When an Y–S defect pair (YHf–SO) in monoclinic hafnium oxide [#14] (in its lowest form at each charge) is calculated with DFT (r2SCAN) (remark: not checked against measurements), the relaxation volume (charge state +3, electron reservoir at the VBM) is 18.3 Å3, the ΔV_rel (q = +3, E_F = E_C) is 20.9 Å3, the dΔE_f/dε for (001) in-plane biaxial strain (positive in tension), q = +3, ε_F = 0 at the VBM is -313 meV/% and the formation energy change per unit tensile strain under [100] uniaxial stress, q = +3, E_F at the valence band maximum is -154 meV/%.
We ran hybrid DFT (HSE06) on Ga on Al's site next to Si on Al's site in θ-Al2O3 [C2/m] (in its lowest form at each charge) (remark: not checked against measurements) and found that its relaxation volume (charge state -1, electron reservoir at the VBM) is 6.6 Å3, its ΔV_rel (q = -1, E_F = E_C) is -0.7 Å3, its dΔE_f/dε for (001) in-plane biaxial strain (positive in tension), q = -1, ε_F = 0 at the VBM is -65 meV/% and its formation energy change per unit tensile strain under [100] uniaxial stress, q = -1, E_F at the valence band maximum is -88 meV/%.